Simulation summary

| formula | space group | functional | result |
|---|---|---|---|
| K4RbF5 | C2/m, no. 12 | SevenNet-l3i5 (machine-learned potential) | volume per atom 20.6 A^3/atom |
| Mo3W6Nb2 | C2/m, no. 12 | PET-MAD-S 1.6 (machine-learned potential) | volume per atom 16.2 A^3/atom |
| SrRuGe3 | P63/mmc | r²SCAN | lattice parameter a 6.159 Å; c lattice constant 5.904 Å |
| AsPN2F4 | Cm, no. 8 | r2SCAN+D3(BJ) | volume per atom 14.1 A^3/atom |